Computed values

orthorhombic CsSrCl₃ (Pnma, No. 62), (101) surface by r2SCAN+rVV10 -> surface formation energy 0.3 J/m2
Hg₈Cd₃TiTe₁₂ (P1, No. 1), (01-1) surface by r2SCAN+rVV10 (remark: perhaps lowered by a distortion) -> surface formation energy 0.3 J/m2
Th₃Sn₂N₂ (C2/m, No. 12), (001) surface by r2SCAN+rVV10 -> surface formation energy 1.1 J/m2
VMo (Cmmm, No. 65), (130) surface by DFT (r2SCAN) -> surface formation energy 3.2 J/m2
MgFeGaO₄ (Imma, No. 74), (110) surface by r2SCAN+U -> surface formation energy 1.2 J/m2
MnAl₂Si (P4₂nm, No. 102), (112) surface, treated as non-magnetic by DFT (r2SCAN) (remark: may be polar) -> surface formation energy 1.9 J/m2
YHgIn (P6₃mc, No. 186), (0001) surface by DFT (r2SCAN) -> surface formation energy 1.1 J/m2
CaPtIn2 (Cmcm), (010) surface by DFT (r2SCAN) -> surface formation energy 0.8 J/m2
Ti₅O₂ (C2/c, No. 15), (001) surface by DFT (r2SCAN) -> surface formation energy 2.2 J/m2
Ca₈Mg₈GeO₄(AsO₄)₇F₈ (C2, No. 5), (001) surface by DFT (r2SCAN) (remark: may be polar) -> surface formation energy 0.9 J/m2
SrIn₂S₄ (Pnma, No. 62), (001) surface by r2SCAN+rVV10 -> surface formation energy 0.8 J/m2
Ca₃Au₂Bi₂ (Immm, No. 71), (110) surface by DFT (r2SCAN) -> surface formation energy 0.4 J/m2
ScVSi (P4/nmm), (001) surface by r2SCAN+rVV10 -> surface formation energy 1.3 J/m2
Ti₂Ga₅ (Cmcm, No. 63), (171) surface by DFT (r2SCAN) -> surface formation energy 1.3 J/m2
UPt2Zn4 (P42/mnm), (100) surface by DFT (r2SCAN) -> surface formation energy 1.3 J/m2
Ag₁₆BiIn₇B₈S₃₂ (I-4, No. 82), (110) surface by DFT (r2SCAN) -> surface formation energy 0.3 J/m2
PdCu₅Ga₂ (Pbam, No. 55), (021) surface by DFT (r2SCAN) -> surface formation energy 1.4 J/m2
Cd₁₆Be₇RhO₂₄ (P1, No. 1), (010) surface by DFT (r2SCAN) -> surface formation energy 1.0 J/m2
Ba₂BiNbO₆ (R-3, No. 148), (10-14) surface by DFT (r2SCAN) -> surface formation energy 0.6 J/m2
HfTe₃ (P2₁/m, No. 11), (102) surface by optB86b-vdW (remark: perhaps lowered by a distortion) -> surface formation energy 0.3 J/m2
V₂RuGe (Ama2, No. 40), (011) surface by DFT (r2SCAN) -> surface formation energy 2.2 J/m2
Ho₂C₂Se (C2/c, No. 15), (31-1) surface by DFT (r2SCAN) -> surface formation energy 0.7 J/m2
GdMgIn (P-62m), (20-21) surface by r2SCAN+rVV10 -> surface formation energy 1.2 J/m2
Ti2Be2Ga (Cmmm), (111) surface by DFT (r2SCAN) -> surface formation energy 2.2 J/m2
ordered Ba₀.₁₂₅Sr₀.₈₇₅Ta₂O₆ (Cm, No. 8), (001) surface by DFT (r2SCAN) -> surface formation energy 1.3 J/m2
La₂Mn₂Si₂N (C2/m, No. 12), (001) surface by DFT (r2SCAN) -> surface formation energy 0.9 J/m2
Sc₄AuGa₃ (P4/mmm, No. 123), (103) surface by r2SCAN+rVV10 -> surface formation energy 1.4 J/m2
Nb₅GaSn₂ (I4/mcm, No. 140), (001) surface by DFT (r2SCAN) -> surface formation energy 1.9 J/m2
LaRhC₂ (P4₁, No. 76), (111) surface by DFT (r2SCAN) -> surface formation energy 1.2 J/m2
ordered Mg₀.₅Cd₀.₅SiP₂ (I-4, No. 82), (100) surface by DFT (r2SCAN) -> surface formation energy 1.1 J/m2
Zr₃Te₂ (I4/mmm, No. 139), (001) surface by DFT (r2SCAN) -> surface formation energy 0.1 J/m2
Y₂Ru (I4/mcm, No. 140), (211) surface by DFT (r2SCAN) -> surface formation energy 0.9 J/m2